Calculated properties

We ran r2SCAN+D3(BJ) on ordered Ga₀.₆₂₅Al₀.₃₇₅Te₀.₁₂₅Se₀.₈₇₅ (P3m1) and found that its formation energy from the elements is -0.69 eV atom⁻¹.

When ordered Mg₀.₅Zn₀.₅CuO₂ (C2) is calculated with GGA-PBEsol, the average DOS within approximately ±0.4 eV of the Fermi level is 0.358 states/eV per atom, the spin polarisation near the Fermi level is -1.31 %, the largest local spin magnetic moment μ_spin is 0.550 μB and the E_rel (reference: Pmm2 ordering, 100% unlike pairs) is 29.25 meV/atom.

When Y2Ga4ScAlN8 (Amm2) (-3% uniaxial strain along [001]) is calculated with PET-OMAD-S (machine-learned potential), the V/N is 12.9 A^3/atom.

We ran HSE06 on Sc₂RuNi (P4/mmm) and found that its average DOS within approximately ±0.2 eV of the Fermi level is 0.309 states/eV per atom, its mean Fermi speed is 5.574 10⁵ m/s, its Hill-averaged shear modulus GH is 67.55 GPa, its polycrystalline Young's modulus (Hill) is 173.1 GPa, its C11 is 259.2 GPa and its C12 is 77.06 GPa.